DFT results

| crystal | case | theory | spin-up minus spin-down electron count in the atom's Voronoi cell [electrons] |
|---|---|---|---|
| monoclinic hafnium oxide | niobium incorporated on the hafnium sublattice neighboring silicon incorporated on the hafnium sublattice (Nb_Hf–Si_Hf), charge -1, spin 1, about C1 symmetry, nucleus: Hf with 7 O at 2.05 to 2.27 Å, 3.46 Å from the atom with the most spin | r²SCAN on HSE06 geometries | 0.008 |
| 4H-silicon carbide | beryllium incorporated on the silicon sublattice neighboring titanium incorporated on the silicon sublattice (Be_Si–Ti_Si), 4H polytype, charge 0, spin 1, on the hexagonal site of Si and the quasi-cubic site of Si, about Cs symmetry, nucleus: Si with 4 C at 1.87 to 1.90 Å, 1.87 Å from the atom with the most spin, mean of 2 alike | r²SCAN on HSE06 geometries | 0.007 |